Computed values

formula & symmetry & case & method & remark & formation energy E$_{f}$ [eV] \\
\hline
CsK3IBr3 & Pm-3m & neutral Cs vacancy, 32-atom cell, from the pure elements & PW91 & doubtful: it includes the strain energy of another functional's geometry & 4.68 \\